First-principles data

hydroxylated bixbyite In2O3(111), OH_br density = 3.4 nm⁻² (br = bridging), reaction O-H* + In(EtCp) → O-In* + EtCpH (first ligand exchange), 1.78 nm² supercell by r2SCAN+rVV10 -> Bader charge of reacting H (TS) 0.34 e, Bader charge of reacting In (TS) 0.72 e